Relaxed structures from a DFT study of Al(N(CH3)2)3 adsorbed on Al/Ni-terminated NiAl(110) precovered with 3.7 PF3 per nm²

They can include metastable forms and reference structures, such as a clean host or a free molecule. Learned potentials proposed many of the starting structures, and made any amorphous part.

A slab (Al57C6F18H18N3Ni56P6), relaxed in rev-vdW-DF2 with the first 56 atoms held:
164
Lattice="14.112 0 0 -4.704 11.6418 0 0 0 27.5" pbc="T T F"
Ni 0 0 6
Ni 7.056 0 6
Al 4.704 0.832 6
Al 11.76 0.832 6
Ni 2.352 1.663 6
Ni 9.408 1.663 6
Al 0 2.495 6
Al 7.056 2.495 6
Ni 4.704 3.326 6
Ni 11.76 3.326 6
Al 2.352 4.158 6
Al 9.408 4.158 6
Ni 0 4.989 6
Ni 7.056 4.989 6
Al -2.352 5.821 6
Al 4.704 5.821 6
Ni 2.352 6.652 6
Ni 9.408 6.652 6
Al 0 7.484 6
Al 7.056 7.484 6
Ni -2.352 8.316 6
Ni 4.704 8.316 6
Al 2.352 9.147 6
Al 9.408 9.147 6
Ni 0 9.979 6
Ni 7.056 9.979 6
Al -2.352 10.81 6
Al 4.704 10.81 6
Ni 3.528 0 8.037
Ni 10.584 0 8.037
Al 1.176 0.832 8.037
Al 8.232 0.832 8.037
Ni 5.88 1.663 8.037
Ni 12.936 1.663 8.037
Al 3.528 2.495 8.037
Al 10.584 2.495 8.037
Ni 1.176 3.326 8.037
Ni 8.232 3.326 8.037
Al -1.176 4.158 8.037
Al 5.88 4.158 8.037
Ni 3.528 4.989 8.037
Ni 10.584 4.989 8.037
Al 1.176 5.821 8.037
Al 8.232 5.821 8.037
Ni -1.176 6.652 8.037
Ni 5.88 6.652 8.037
Al 3.528 7.484 8.037
Al 10.584 7.484 8.037
Ni 1.176 8.316 8.037
Ni 8.232 8.316 8.037
Al -1.176 9.147 8.037
Al 5.88 9.147 8.037
Ni -3.528 9.979 8.037
Ni 3.528 9.979 8.037
Al 1.176 10.81 8.037
Al 8.232 10.81 8.037
Ni 7.029 0.009 9.991
Ni 2.333 1.653 10.047
Ni 9.4 1.658 10.047
Ni 4.697 3.332 10.023
Ni 0.001 5 9.99
Al 11.732 5.824 10.041
Al 9.411 9.139 10.046
Ni 7.077 9.989 10.03
Ni -4.7 11.639 10.035
Al 4.673 0.819 10.077
Al 11.789 0.851 10.085
Al -0.032 2.486 10.077
Al 7.066 2.518 10.06
Ni 11.752 3.32 10.059
Al 9.368 4.144 10.085
Al 2.361 4.177 10.075
Ni 7.082 5.007 10.114
Al 4.681 5.807 10.081
Ni 2.353 6.667 10.098
Ni 9.395 6.651 10.127
Al 0.031 7.524 10.062
Al 7.071 7.482 10.052
Ni -2.369 8.31 10.068
Ni 4.692 8.319 10.057
Ni 0.044 9.996 10.094
Al -2.32 10.823 10.083
Al 4.686 10.784 10.091
Al 2.372 9.159 10.154
Ni 10.618 0.026 11.95
Ni 5.875 1.677 11.931
Ni 1.145 3.311 11.948
Ni -1.196 6.676 11.902
Ni 5.91 6.654 11.947
Ni -3.563 9.994 11.944
Al 8.22 0.768 12.018
Al 3.517 2.505 12.043
Ni 10.513 4.994 11.957
Ni 8.261 8.334 12.027
Al 1.149 0.821 12.101
Al 10.564 2.513 12.104
Al 5.84 4.161 12.077
Al -1.208 4.259 12.085
Al 1.106 5.799 12.079
Al 3.564 7.474 12.118
Al 5.975 9.13 12.099
Al -1.199 9.165 12.088
Al 1.231 10.833 12.131
Al 8.232 10.808 12.176
Ni 3.538 0.022 12.329
Ni 12.915 1.756 12.311
Ni 8.2 3.286 12.275
Ni 3.456 4.984 12.306
Ni 1.178 8.312 12.278
Al 10.606 7.484 12.397
Ni 3.659 9.959 12.404
Al 8.194 5.805 12.656
H 5.904 6.895 14.054
P 12.947 2.175 14.348
P 8.049 2.74 14.261
P 1.041 8.164 14.342
P 3.586 0.402 14.38
P 3.317 4.742 14.362
N 10.553 7.557 14.398
Al 8.631 8.034 14.429
P 4.183 10.143 14.419
H -3.264 9.653 14.531
H 10.729 5.437 14.568
F 7.706 1.246 14.696
H -1.87 6.325 14.724
N 7.852 6.293 14.697
H -1.796 8.683 14.773
H 8.969 10.851 14.791
F 2.7 1.593 14.946
F -1.157 3.687 14.882
H 5.977 5.343 14.942
C 6.391 6.354 14.891
F 5.235 11.244 14.869
F 1.941 4.331 15.031
C 11.176 6.351 14.986
F 0.237 6.982 15.044
C -2.877 8.724 14.974
F 4.95 0.804 15.076
F 4.233 3.667 15.09
F 9.305 2.872 15.23
F 6.972 3.376 15.237
F 2.333 7.994 15.236
F 4.88 8.943 15.197
F 0.418 9.343 15.206
F 0.035 1.685 15.257
F 11.776 1.689 15.296
F 3.659 5.908 15.379
F 3.102 10.472 15.527
F -1.582 11.023 15.499
H 9.201 4.964 15.738
H 6.117 6.889 15.81
N 8.22 9.154 15.8
C 8.607 10.547 15.788
C 8.435 5.707 15.949
H 11.085 6.347 16.085
H -3.022 8.769 16.068
H 7.755 11.197 16.052
H 7.65 5.223 16.542
H 9.428 10.769 16.505
H 8.891 6.487 16.579
H 7.247 7.804 17.127
C 7.577 8.846 17.065
H 6.688 9.488 17.231
H 8.266 9.023 17.918

A slab (Al57C6F18H18N3Ni56P6), relaxed in rev-vdW-DF2 with the first 56 atoms held:
164
Lattice="14.112 0 0 -4.704 11.6418 0 0 0 27.5" pbc="T T F"
Ni 0 0 6
Ni 7.056 0 6
Al 4.704 0.832 6
Al 11.76 0.832 6
Ni 2.352 1.663 6
Ni 9.408 1.663 6
Al 0 2.495 6
Al 7.056 2.495 6
Ni 4.704 3.326 6
Ni 11.76 3.326 6
Al 2.352 4.158 6
Al 9.408 4.158 6
Ni 0 4.989 6
Ni 7.056 4.989 6
Al -2.352 5.821 6
Al 4.704 5.821 6
Ni 2.352 6.652 6
Ni 9.408 6.652 6
Al 0 7.484 6
Al 7.056 7.484 6
Ni -2.352 8.316 6
Ni 4.704 8.316 6
Al 2.352 9.147 6
Al 9.408 9.147 6
Ni 0 9.979 6
Ni 7.056 9.979 6
Al -2.352 10.81 6
Al 4.704 10.81 6
Ni 3.528 0 8.037
Ni 10.584 0 8.037
Al 1.176 0.832 8.037
Al 8.232 0.832 8.037
Ni 5.88 1.663 8.037
Ni 12.936 1.663 8.037
Al 3.528 2.495 8.037
Al 10.584 2.495 8.037
Ni 1.176 3.326 8.037
Ni 8.232 3.326 8.037
Al -1.176 4.158 8.037
Al 5.88 4.158 8.037
Ni 3.528 4.989 8.037
Ni 10.584 4.989 8.037
Al 1.176 5.821 8.037
Al 8.232 5.821 8.037
Ni -1.176 6.652 8.037
Ni 5.88 6.652 8.037
Al 3.528 7.484 8.037
Al 10.584 7.484 8.037
Ni 1.176 8.316 8.037
Ni 8.232 8.316 8.037
Al -1.176 9.147 8.037
Al 5.88 9.147 8.037
Ni -3.528 9.979 8.037
Ni 3.528 9.979 8.037
Al 1.176 10.81 8.037
Al 8.232 10.81 8.037
Ni 7.035 0.001 9.998
Ni 2.338 1.652 10.05
Ni 4.7 3.331 10.026
Ni 0.007 4.998 9.989
Al 11.747 5.829 10.023
Ni 7.071 9.984 10.039
Ni -4.7 11.631 10.03
Al 4.679 0.817 10.081
Al 11.792 0.848 10.086
Ni 9.396 1.659 10.053
Al -0.027 2.481 10.077
Al 7.066 2.512 10.06
Ni 11.764 3.317 10.055
Al 9.378 4.148 10.075
Al 2.366 4.176 10.074
Ni 7.07 4.996 10.099
Al 4.681 5.81 10.089
Ni 2.352 6.667 10.093
Ni 9.409 6.659 10.101
Al 0.025 7.523 10.068
Al 7.068 7.48 10.06
Ni -2.373 8.315 10.059
Ni 4.693 8.32 10.066
Al 9.399 9.134 10.067
Ni 0.037 9.993 10.104
Al -2.324 10.822 10.087
Al 4.685 10.788 10.091
Al 2.367 9.156 10.154
Ni 10.615 0.03 11.95
Ni 5.885 1.682 11.943
Ni 1.149 3.313 11.945
Ni 10.574 5.014 11.926
Ni -1.227 6.675 11.912
Al 8.211 0.788 12.047
Al 3.524 2.501 12.043
Ni 5.893 6.654 11.976
Ni -3.567 9.981 11.954
Al 1.14 0.818 12.099
Al 10.568 2.52 12.086
Al 5.842 4.164 12.096
Al -1.19 4.259 12.086
Al 1.101 5.81 12.072
Al 3.553 7.473 12.127
Ni 8.244 8.319 12.074
Al 5.969 9.126 12.11
Al -1.218 9.159 12.096
Al 1.226 10.839 12.136
Ni 8.214 3.308 12.24
Al 8.233 10.81 12.182
Ni 3.53 0.021 12.322
Ni 12.911 1.765 12.313
Ni 3.451 4.98 12.307
Al 8.226 5.838 12.293
Ni 1.165 8.317 12.282
Ni 3.653 9.966 12.374
Al 10.584 7.486 12.487
H 5.877 6.743 14.207
P 12.893 2.221 14.345
P 8.174 2.944 14.276
P 0.981 8.172 14.344
P 3.56 0.389 14.377
P 3.24 4.714 14.356
P 4.165 10.124 14.39
N 10.467 7.504 14.478
Al 8.536 7.902 14.575
H -3.218 9.573 14.575
H 10.445 5.39 14.739
H -2.051 6.129 14.735
H 9.219 10.832 14.69
F 8.275 1.441 14.798
F -1.223 3.742 14.849
F 2.658 1.57 14.939
H -1.834 8.517 14.918
F 5.318 11.109 14.854
F 1.849 4.258 14.966
F 0.162 6.986 15.018
F 4.918 0.794 15.083
F 4.153 3.661 15.113
C 6.258 6.285 15.144
C 11.021 6.264 15.064
C -2.915 8.639 15.062
F 6.912 3.291 15.164
H 5.92 5.241 15.178
N 7.702 6.366 15.217
F 4.716 8.871 15.19
F 0.327 9.352 15.183
F -0.037 1.76 15.288
F 11.689 1.758 15.269
F 9.292 3.501 15.251
F 2.243 8.03 15.28
F 3.491 5.889 15.381
F 3.083 10.577 15.452
F -1.62 11.004 15.483
N 8.206 9.291 15.723
C 8.758 10.62 15.671
H 7.969 11.367 15.852
H 5.757 6.811 15.978
H -3.111 8.724 16.146
H 11.021 6.319 16.166
H 9.548 10.792 16.435
C 8.113 5.852 16.532
H 9.199 5.798 16.632
H 7.706 4.846 16.711
H 6.784 8.232 16.888
C 7.349 9.168 16.891
H 6.619 9.998 16.939
H 7.731 6.492 17.351
H 7.941 9.205 17.83

A slab (Al57C6F18H18N3Ni56P6), relaxed in rev-vdW-DF2 with the first 56 atoms held:
164
Lattice="14.112 0 0 -4.704 11.6418 0 0 0 27.5" pbc="T T F"
Ni 0 0 6
Ni 7.056 0 6
Al 4.704 0.832 6
Al 11.76 0.832 6
Ni 2.352 1.663 6
Ni 9.408 1.663 6
Al 0 2.495 6
Al 7.056 2.495 6
Ni 4.704 3.326 6
Ni 11.76 3.326 6
Al 2.352 4.158 6
Al 9.408 4.158 6
Ni 0 4.989 6
Ni 7.056 4.989 6
Al -2.352 5.821 6
Al 4.704 5.821 6
Ni 2.352 6.652 6
Ni 9.408 6.652 6
Al 0 7.484 6
Al 7.056 7.484 6
Ni -2.352 8.316 6
Ni 4.704 8.316 6
Al 2.352 9.147 6
Al 9.408 9.147 6
Ni 0 9.979 6
Ni 7.056 9.979 6
Al -2.352 10.81 6
Al 4.704 10.81 6
Ni 3.528 0 8.037
Ni 10.584 0 8.037
Al 1.176 0.832 8.037
Al 8.232 0.832 8.037
Ni 5.88 1.663 8.037
Ni 12.936 1.663 8.037
Al 3.528 2.495 8.037
Al 10.584 2.495 8.037
Ni 1.176 3.326 8.037
Ni 8.232 3.326 8.037
Al -1.176 4.158 8.037
Al 5.88 4.158 8.037
Ni 3.528 4.989 8.037
Ni 10.584 4.989 8.037
Al 1.176 5.821 8.037
Al 8.232 5.821 8.037
Ni -1.176 6.652 8.037
Ni 5.88 6.652 8.037
Al 3.528 7.484 8.037
Al 10.584 7.484 8.037
Ni 1.176 8.316 8.037
Ni 8.232 8.316 8.037
Al -1.176 9.147 8.037
Al 5.88 9.147 8.037
Ni -3.528 9.979 8.037
Ni 3.528 9.979 8.037
Al 1.176 10.81 8.037
Al 8.232 10.81 8.037
Ni 2.346 1.667 10.049
Ni 11.753 3.329 10.047
Ni 0.002 4.983 10.046
Ni 7.064 4.976 10.028
Al 4.711 5.824 10.047
Al 7.053 7.48 10.049
Ni -2.353 8.32 10.046
Ni 4.698 8.327 10.031
Ni 0.002 9.975 10.044
Ni 9.407 11.634 10.046
Ni 7.054 0 10.055
Al 4.722 0.841 10.081
Al 11.742 0.821 10.087
Ni 9.408 1.66 10.053
Al 0.017 2.504 10.08
Al 7.04 2.483 10.096
Ni 4.717 3.316 10.06
Al 2.342 4.15 10.085
Al 9.426 4.17 10.092
Al 11.746 5.811 10.082
Ni 9.412 6.637 10.061
Ni 2.346 6.666 10.06
Al 0.019 7.496 10.082
Al 2.335 9.134 10.094
Al 9.421 9.154 10.091
Ni 7.048 9.986 10.057
Al -2.371 10.797 10.084
Al 4.724 10.825 10.093
Ni 3.534 0 11.962
Ni 12.943 1.665 11.965
Ni 8.24 3.332 11.977
Ni 3.56 5.01 11.969
Ni -1.166 6.657 11.962
Ni 5.878 6.657 12
Ni 8.206 8.296 11.976
Ni 3.535 9.984 11.974
Al 1.175 0.819 12.105
Al 8.226 0.836 12.118
Al 3.525 2.503 12.096
Al 10.585 2.49 12.113
Al -1.178 4.156 12.1
Al 1.184 5.81 12.103
Al 10.577 7.482 12.1
Al -1.177 9.147 12.107
Al 1.174 10.801 12.112
Al 8.225 10.803 12.108
Al 5.886 4.199 12.166
Al 8.188 5.831 12.163
Al 3.565 7.475 12.155
Al 5.878 9.106 12.159
Ni 5.872 1.671 12.291
Ni 1.179 3.319 12.285
Ni 10.582 4.996 12.286
Ni 1.19 8.303 12.299
Ni -3.531 9.973 12.306
Ni 5.878 11.631 12.307
P 10.558 0.003 14.387
P 5.797 1.637 14.364
P 1.17 3.29 14.357
P 10.618 5.023 14.361
P 1.148 8.271 14.375
P -3.564 9.945 14.383
H 5.301 6.897 14.819
F 4.414 1.834 15.124
F 1.212 1.909 15.14
F 11.782 5.748 15.147
F 6.262 0.355 15.175
F 9.314 0.614 15.164
F 11.681 0.767 15.197
F 6.617 2.703 15.206
F 10.653 3.661 15.177
F -0.044 3.916 15.164
F 2.329 4.006 15.163
F 9.412 5.683 15.158
F 1.206 6.888 15.159
F -3.433 8.568 15.162
F -0.098 8.869 15.155
F 2.271 9.009 15.212
F 5.923 10.28 15.194
F 9.273 10.475 15.167
F -2.479 10.741 15.211
H 3.975 6.143 15.747
C 4.861 6.789 15.838
H 7.487 7.235 15.903
H 4.529 7.801 16.148
H 8.248 4.324 16.848
N 5.826 6.231 16.763
C 7.002 7.076 16.886
H 6.736 8.078 17.279
H 8.44 2.645 17.404
H 1.92 5.053 17.546
H 2.563 2.636 17.575
H 7.742 6.63 17.565
C 8.189 3.675 17.73
Al 5.52 4.728 17.697
H 4.204 2.187 18.095
N 3.83 4.267 18.066
H 3.116 6.255 18.098
C 3.385 2.9 18.268
N 6.868 3.735 18.329
C 2.756 5.228 18.251
H 8.976 3.991 18.445
H 6.91 1.794 19.198
H 3.004 2.741 19.298
H 2.336 5.167 19.275
C 6.746 2.855 19.477
H 5.749 2.937 19.933
H 7.494 3.104 20.255

A slab (Al56F18Ni56P6), relaxed in rev-vdW-DF2 with the first 56 atoms held:
136
Lattice="14.112 0 0 -4.704 11.6418 0 0 0 27.5" pbc="T T F"
Ni 0 0 6
Ni 7.056 0 6
Al 4.704 0.832 6
Al 11.76 0.832 6
Ni 2.352 1.663 6
Ni 9.408 1.663 6
Al 0 2.495 6
Al 7.056 2.495 6
Ni 4.704 3.326 6
Ni 11.76 3.326 6
Al 2.352 4.158 6
Al 9.408 4.158 6
Ni 0 4.989 6
Ni 7.056 4.989 6
Al -2.352 5.821 6
Al 4.704 5.821 6
Ni 2.352 6.652 6
Ni 9.408 6.652 6
Al 0 7.484 6
Al 7.056 7.484 6
Ni -2.352 8.316 6
Ni 4.704 8.316 6
Al 2.352 9.147 6
Al 9.408 9.147 6
Ni 0 9.979 6
Ni 7.056 9.979 6
Al -2.352 10.81 6
Al 4.704 10.81 6
Ni 3.528 0 8.037
Ni 10.584 0 8.037
Al 1.176 0.832 8.037
Al 8.232 0.832 8.037
Ni 5.88 1.663 8.037
Ni 12.936 1.663 8.037
Al 3.528 2.495 8.037
Al 10.584 2.495 8.037
Ni 1.176 3.326 8.037
Ni 8.232 3.326 8.037
Al -1.176 4.158 8.037
Al 5.88 4.158 8.037
Ni 3.528 4.989 8.037
Ni 10.584 4.989 8.037
Al 1.176 5.821 8.037
Al 8.232 5.821 8.037
Ni -1.176 6.652 8.037
Ni 5.88 6.652 8.037
Al 3.528 7.484 8.037
Al 10.584 7.484 8.037
Ni 1.176 8.316 8.037
Ni 8.232 8.316 8.037
Al -1.176 9.147 8.037
Al 5.88 9.147 8.037
Ni -3.528 9.979 8.037
Ni 3.528 9.979 8.037
Al 1.176 10.81 8.037
Al 8.232 10.81 8.037
Ni 7.045 0.011 10.021
Ni 2.347 1.65 10.041
Ni 4.705 3.324 10.046
Ni -0.001 4.997 10.042
Ni 9.409 6.647 10.014
Al 7.052 7.479 10.037
Ni 4.713 8.313 10.036
Al 2.357 9.152 10.042
Ni 7.055 9.976 10.025
Al 4.699 10.805 10.043
Ni 0.017 0.001 10.104
Al 4.679 0.816 10.098
Al 11.776 0.837 10.084
Ni 9.391 1.664 10.057
Al -0.016 2.476 10.083
Al 7.075 2.509 10.083
Ni 11.764 3.318 10.05
Al 9.388 4.147 10.081
Al 2.372 4.168 10.077
Ni 7.063 4.979 10.067
Al -2.33 5.839 10.077
Al 4.692 5.809 10.097
Ni 2.367 6.647 10.057
Al -0.015 7.481 10.086
Ni -2.348 8.332 10.103
Al 9.427 9.162 10.089
Ni -0.014 9.992 10.053
Al -2.352 10.812 10.159
Ni 5.901 1.68 11.958
Ni 1.171 3.338 11.958
Ni 10.587 4.972 11.954
Ni 5.906 6.674 11.979
Ni 1.218 8.329 11.963
Ni 8.173 8.294 11.96
Ni 3.551 9.977 11.985
Ni 5.831 11.62 11.967
Al 1.194 0.852 12.147
Al 3.516 2.519 12.088
Al 10.568 2.478 12.076
Al -1.174 4.16 12.076
Al 5.876 4.169 12.117
Al 1.185 5.83 12.08
Al 10.548 7.431 12.086
Al -1.138 9.16 12.132
Al 1.238 10.785 12.138
Al 8.171 10.793 12.105
Al 8.215 0.787 12.16
Al 8.232 5.853 12.158
Al 3.55 7.535 12.152
Al 5.873 9.15 12.224
Ni 3.592 0.032 12.346
Ni 12.917 1.665 12.289
Ni 8.235 3.328 12.285
Ni 3.531 5.024 12.296
Ni -1.168 6.654 12.288
Ni -3.571 9.933 12.302
P 3.933 0.266 14.393
P 12.742 1.822 14.362
P 8.309 3.33 14.368
P 3.463 5.069 14.377
P -1.05 6.531 14.364
P -3.853 9.655 14.353
F 4.861 1.439 14.922
F 9.367 8.468 14.905
F 11.929 3.033 14.998
F -0.322 5.295 15.045
F 8.947 2.099 15.138
F 9.091 4.472 15.133
F 2.583 6.156 15.127
F 12.03 0.681 15.188
F 6.971 3.409 15.205
F 2.933 3.808 15.171
F 4.789 5.295 15.206
F -2.379 6.462 15.217
F -0.315 7.657 15.19
F -0.089 10.752 15.232
F 9.609 10.79 15.242
F -0.076 1.98 15.251
F -2.597 9.384 15.282
F 2.715 0.548 15.363
